Calculated properties

crystal; symmetry; case; measured; functional; remark; ionization potential (IP) [eV]
bismuth antimonide(11-20) surface; #160; t_film = 6.7 Å; -; hybrid DFT (HSE06); doubtful: the step to a band edge, which was taken from another method's bands, may not hold here; 4.70
As3GaIn2(11-20) surface; #156; t_film = 6.3 Å; -; DFT (PBEsol); -; 4.97
lanthanum yttrium oxide(11-20) surface; #156; t_film = 5.7 Å; -; DFT (PBEsol); -; 3.89
Br3Cl2FV2; -; nanosheet; -; r2SCAN+rVV10; doubtful; 6.45
GeO4PbZn2; -; nanosheet; -; AM05; doubtful; 3.90
ordered Sn0.5Ge0.5Se0.5Te0.5(110) surface; #99; t_film = 5.9 Å; -; TPSS; -; 4.14
cubic aluminum arsenide(110) surface; -; t_film = 6.0 Å; AlAs (F-43m): ionisation energy 6 eV; HSEsol; -; 5.86
Pt3SeS5; R3; sheet, 1 layer; -; DFT-LDA; doubtful; 6.55
yttrium niobate(001) surface; #13; t_film = 7.9 Å; -; WC; -; 7.21
AlN3Sr3(0001) surface; #176; t_film = 10.7 Å; -; DFT (PBEsol); -; 3.41
MgZnSe2; P63mc; (10-10) surface, 7.2 Å film; -; DFT-LDA; -; 6.10
As2K4Zn(11-20) surface; #166; t_film = 14.2 Å; -; DFT (r2SCAN); -; 2.93
Ge3H; -; nanosheet, H → Br in the outermost H layer; -; DFT (r2SCAN); -; 5.63
Bi3SbTe6; #6; nanosheet, 1 monolayer; -; HSE06@PBE; -; 5.46
ordered GaTe0.5Se0.5; -; nanosheet; -; DFT-LDA; doubtful; 5.69
AlGa2N3(010) surface; #44; t_film = 9.5 Å; -; DFT (PBE); -; 5.84
indium(III) nitride; -; (110) slab, ≈11-Å-thick layer; -; DFT (PBE); -; 5.22
ordered In0.5Ga0.5As0.5Sb0.5(11-20) surface; #160; t_film = 4.3 Å; -; DFT-LDA; -; 5.22
In3AsSb2; I-4m2; (100) surface, 4.6 Å film; -; DFT (PBE); -; 4.80
3C-SiC; F-43m; (110) surface, 6.2 Å film, hydrogen-capped; -; HSE06@PBE; -; 5.77
lead hafnate(001) surface; #62; t_film = 11.6 Å; -; DFT (PBEsol); -; 5.38
GdSb2Y(11-20) surface; #166; t_film = 4.4 Å; -; r2SCAN+D3(BJ); -; 4.51
calcium acetylide-I(110) surface; #139; t_film = 16.2 Å; -; DFT (PBEsol); -; 4.92
ordered Si0.5Ge0.5O2(110) surface; #109; t_film = 8.6 Å; -; DFT (PBE); -; 8.67
molybdenum disulphide; -; nanosheet; -; hybrid DFT (HSE06); -; 6.32
MoS4Se2W2; -; nanosheet; -; HSE03; -; 5.86
O3-type sodium chromium disulfide(11-20) surface; -; t_film = 7.1 Å; -; LAK; -; 4.77
Ge2PtTi(100) surface; #31; t_film = 3.7 Å; -; DFT (PBEsol); -; 4.26
AlAsIn2Sb2(11-20) surface; #156; t_film = 6.6 Å; -; DFT (PBEsol); -; 4.87
BiSbSnTe4; #160; nanosheet, 2-layer slab; -; HSE06@PBE; doubtful; 4.97
AlLa2O6Sc(11-20) surface; #148; t_film = 8.3 Å; -; DFT (r2SCAN); -; 6.11
orthorhombic tridymite (silicon dioxide); #20; (110)-oriented surface, t_film = 13.1 Å; SiO2 (amorphous): ionisation energy 9.4 eV; DFT (PBEsol); -; 6.50